First-principles data

According to r2SCAN, Al8Cr4Gd [No. 139] has a second-order elastic constant C11 of 232 GPa, a second-order elastic constant C12 of 28.4 GPa, a second-order elastic constant C13 of 40.7 GPa, a second-order elastic constant C33 of 187 GPa, a second-order elastic constant C44 of 88.4 GPa and a second-order elastic constant C66 of 74.3 GPa.
According to r2SCAN, SnNi2Mg [No. 194] has a distance between the nearest nickel and tin atoms of 2.54 Å and a distance between the nearest magnesium and nickel atoms of 2.65 Å.
At the r2SCAN level, TlYb3N [No. 221] shows a total spin moment M_spin with spin–orbit coupling (SOC) of 0.86 μB per formula unit.
At the r2SCAN level, AuZrHfN [No. 63] shows a spectral width of the indefinite-permittivity range of 0.00 eV and an average interband ε₂ between 800 and 2500 nm of 31.
According to r2SCAN, Ag3La [No. 63] has a theoretical band-gap energy of 0.00 eV.
At the r2SCAN level, AuZr2Sb3 [No. 115] shows a real dielectric function ε1(633 nm) of 0.08 and an imaginary permittivity ε″ at 633 nm of 16.
According to r2SCAN, CrPbIO6 [No. 149] has a m*_DOS (electrons) of 1.5 m_e, a conduction-band effective DOS at room temperature of 4.6e+19 per cm³, an E(next same-spin CB) − E(lowest CB) of 0.19 eV, a mh* of 7.2 m_e, a density-of-states mass md* for holes of 11 m_e and a valence-band effective DOS at room temperature of 8.9e+20 per cm³.
According to r2SCAN+U, CuAgF3 [No. 194] has a hull distance of 53 meV/atom and a density ρ of 5.43 g/cm³.